Calculated properties

When a free-standing (110) film of 3 cation layers cut from non-polar orthorhombic (Pbcn) HfO2 (indexed on a 4.9 × 5.7 × 5.2 Å cell, bare) is calculated with one-shot HSE06 on r2SCAN+rVV10 orbitals and geometries (remark: this method missed its lab check; the k-mesh can miss a band edge), the ionisation energy (from the bulk band edge, mean of both faces) is 7.83 eV. When a free-standing (112) film of 8 cation layers cut from tetragonal (P42/nmc) ZrO2 (indexed on a 3.6 × 3.6 × 5.2 Å cell, 2×1 cell, bare) is calculated with one-shot HSE06 on r2SCAN+rVV10 orbitals and geometries (remark: not checked against measurements; it may have no barrier to the lower form; only metastable; the k-mesh can miss a band edge), the ionisation energy (mean of both faces) is 7.06 eV, the electron affinity (mean of both faces) is 1.92 eV and the calculated band gap (counting any surface states) is 5.14 eV.